## the aqueous cleavage of the Si-Si bond of Si(GeH3)2(OH)-SiH3 (a cluster model of SiGe) by HF, 3 further explicit waters, etchant at 1 mol/L, associative path
ωB97M-V/SMD//B3LYP-D4 results
remark: this method missed its lab check
electronic energy of the reactant complex relative to the isolated reactants: -34.4 kJ/mol
TS1 electronic energy relative to infinitely separated reactants (Si-F bond forming, 2 H transfers): 1.8 kJ/mol
ΔE$_{el}$(separated reactants → intermediate adduct): -6.4 kJ/mol
electronic energy of the second transition state relative to the separated reactants (Si-Si breaks and 2 H transfers): 38.6 kJ/mol
electronic energy of the product complex relative to the isolated reactants: -136.1 kJ/mol

## Si–N bond cleavage in the silicon nitride cluster model Si(OH)$_3$-NH$_2$ by F⁻ with NH$_4$⁺ in aqueous solution, 3 further explicit waters, etchant at 1 mol/L, its parts already together, associative path
ωB97M-V/SMD//B3LYP-D4 results
remark: this method missed its lab check
electronic energy of the reactant complex relative to the isolated reactants: -49.1 kJ/mol
electronic energy of the first transition structure (Si–F formation accompanied by H transfer) measured from the reactants at infinite separation: -30.7 kJ/mol
ΔE$_{el}$(separated reactants → intermediate adduct): -84.9 kJ/mol
second-step (Si–N bond scission) transition-state electronic energy relative to the reactants at infinite separation: -57.9 kJ/mol
electronic energy of the product complex relative to the isolated reactants: -84.2 kJ/mol

## the aqueous cleavage of the Si-N bond of Si(OH)3-NHSi(OH)3 (a cluster model of silicon nitride) by HF2⁻, 3 further explicit waters, etchant at 1 mol/L, associative path
ωB97M-V/SMD//B3LYP-D4 results
remark: this method missed its lab check
electronic energy of the reactant complex relative to the isolated reactants: -73.3 kJ/mol
ΔE$_{elec}$ of TS1 (Si-F formation) vs. separated reactants: -42.5 kJ/mol
ΔE$_{el}$(separated reactants → intermediate adduct): -106.4 kJ/mol
second-step (Si–N bond scission) transition-state electronic energy relative to the reactants at infinite separation: -89.9 kJ/mol
electronic energy of the product complex relative to the isolated reactants: -122.0 kJ/mol

## cleavage of the Si–N bond of the silicon nitride cluster model Si(NHSiH$_3$)$_2$(OH)-NHSiH$_3$ by HF in aqueous solution, 3 further explicit waters, etchant at 1 mol/L, associative path
ωB97M-V/SMD//B3LYP-D4 results
remark: this method missed its lab check
electronic energy of the reactant complex relative to the isolated reactants: -28.8 kJ/mol
ΔE$_{elec}$ of TS1 (Si-F formation) vs. separated reactants: -20.5 kJ/mol
electronic energy of INT1 (adduct) relative to the isolated reactants: -82.2 kJ/mol
electronic energy of the addition intermediate Int2 relative to the separated-reactant asymptote: -80.3 kJ/mol
second-step (Si–N bond scission) transition-state electronic energy relative to the reactants at infinite separation: -61.5 kJ/mol
electronic energy of the product complex relative to the isolated reactants: -79.9 kJ/mol

## rupture of the silicon–oxygen bond of the low-k organosilicate model compound Si(CH$_3$)(OH)$_2$-OSiH$_3$ by HCl in an aqueous medium, 3 further explicit waters, etchant at 1 mol/L, its parts already together, associative path
ωB97M-V/SMD//B3LYP-D4 results
remark: this method missed its lab check
electronic energy of the reactant complex relative to the isolated reactants: -48.8 kJ/mol
TS1 electronic energy relative to infinitely separated reactants (Si-Cl bond forming, 2 H transfers): 31.1 kJ/mol
ΔE$_{el}$(separated reactants → intermediate adduct): 26.0 kJ/mol
second-step (Si–O bond scission) transition-state electronic energy relative to the reactants at infinite separation: 28.2 kJ/mol
electronic energy of the product complex relative to the isolated reactants: -1.5 kJ/mol

## the aqueous cleavage of the Si-O bond of Si(OSiH3)F2-OSiH3 (a cluster model of SiO2) by acetic acid, 3 further explicit waters, etchant at 1 mol/L, associative path
ωB97M-V/SMD//B3LYP-D4 results
remark: this method missed its lab check
electronic energy of the reactant complex relative to the isolated reactants: -35.8 kJ/mol
ΔE$_{elec}$ of TS1 (Si-O formation) vs. separated reactants: -25.3 kJ/mol
ΔE$_{el}$(separated reactants → intermediate adduct): -29.0 kJ/mol
electronic energy of the second transition state (Si–O bond breaking with 2 hydrogen transfers) with respect to the isolated reactants: 11.9 kJ/mol
electronic energy of the product complex relative to the isolated reactants: -6.9 kJ/mol

## the aqueous cleavage of the Si-O bond of Si(OSi(OH)3)2(OH)-OSi(OH)3 (a cluster model of SiO2) by HF, 3 further explicit waters, etchant at 1 mol/L, associative path
ωB97M-V/SMD//B3LYP-D4 results
remark: this method missed its lab check
electronic energy of the reactant complex relative to the isolated reactants: -53.8 kJ/mol
electronic energy of the first transition structure (Si–F formation accompanied by H transfer) measured from the reactants at infinite separation: -13.2 kJ/mol
ΔE$_{el}$(separated reactants → intermediate adduct): -26.6 kJ/mol
electronic energy of the second transition state (Si–O bond breaking with hydrogen transfer) with respect to the isolated reactants: -18.0 kJ/mol
electronic energy of the product complex relative to the isolated reactants: -65.1 kJ/mol

## H$_3$O⁺-assisted hydrolysis of Si(OSiH$_3$)$_3$–CH$_3$ (a cluster mimicking low-k organosilica) at the Si–C bond in water, 3 further explicit waters, etchant at 1 mol/L, direct path with no adduct
ωB97M-V/SMD//B3LYP-D4 results
remark: this method missed its lab check; probably too high, as the hydronium must stay beside the bond
electronic energy of the reactant complex relative to the isolated reactants: -32.3 kJ/mol
electronic energy of the transition state relative to the separated reactants (Si-O forms, Si-C breaks and 3 H transfers): 141.7 kJ/mol
electronic energy of the product complex relative to the isolated reactants: -101.8 kJ/mol

## aqueous cleavage of the Si-C bond of Si(OH)3-C2H5 (a cluster model of a low-k film, as made or after a plasma) by HF, 3 further explicit waters, etchant at 1 mol/L, associative path
ωB97M-V/SMD//B3LYP-D4 results
remark: this method missed its lab check
electronic energy of the reactant complex relative to the isolated reactants: -40.2 kJ/mol
electronic energy of the first transition structure (Si–F formation accompanied by H transfer) measured from the reactants at infinite separation: 13.1 kJ/mol
ΔE$_{el}$(separated reactants → intermediate adduct): -3.0 kJ/mol
electronic energy of the second transition state (Si–C bond breaking with hydrogen transfer) with respect to the isolated reactants: 103.8 kJ/mol
electronic energy of the product complex relative to the isolated reactants: -148.1 kJ/mol

## aqueous cleavage of the Ti-N bond of Ti(OOH)(OH)2-NHTi(OH)3 (a cluster model of titanium nitride in peroxide) by HF with H3O⁺, 3 further explicit waters, etchant at 1 mol/L, its parts already together, a path on which the metal first binds the new group
ωB97M-V/SMD//B3LYP-D4 results
remark: this method missed its lab check; includes the metal's uptake of water; the metal may hold too few waters; forms with a further bridge, which can be much lower, were left out
electronic energy of the reactant complex relative to the isolated reactants: -83.4 kJ/mol
electronic energy of the first transition structure (Ti–F formation accompanied by H transfer) measured from the reactants at infinite separation: -67.7 kJ/mol
ΔE$_{elec}$ (separated reactants → INT, bond intact, new metal-bound group other than H2O): -132.9 kJ/mol
electronic energy of the product complex relative to the isolated reactants: -167.0 kJ/mol

## H$_3$PO$_4$-promoted aqueous hydrolysis of the Si–O bond in the borosilicate glass model cluster Si(OH)$_3$–OB(OH)$_2$, 3 further explicit waters, etchant at 1 mol/L, associative path
ωB97M-V/SMD//B3LYP-D4 results
remark: this method missed its lab check
electronic energy of the reactant complex relative to the isolated reactants: -45.9 kJ/mol
ΔE$_{elec}$ of TS1 (Si-O formation) vs. separated reactants: -11.8 kJ/mol
electronic energy of INT1 (adduct) relative to the isolated reactants: -25.1 kJ/mol
electronic energy of the second transition state (2 hydrogen transfers) with respect to the isolated reactants: 1.0 kJ/mol
electronic energy of the addition intermediate Int2 relative to the separated-reactant asymptote: -13.8 kJ/mol
relative electronic energy of TS3 (Si–O scission with H transfer, separated reactants = 0): -5.0 kJ/mol

## the aqueous cleavage of the Ge-H bond of GeH(GeH3)2-H (a cluster model of germanium) by HO2⁻ (keeping its O-O bond), 3 further explicit waters, etchant at 1 mol/L, direct path with no adduct
ωB97M-V/SMD//B3LYP-D4 results
remark: this method missed its lab check
electronic energy of the reactant complex relative to the isolated reactants: -26.7 kJ/mol
electronic energy of the transition state relative to the separated reactants (Ge-O forms, Ge-H breaks and H transfer): 86.1 kJ/mol
electronic energy of the product complex relative to the isolated reactants: -5.2 kJ/mol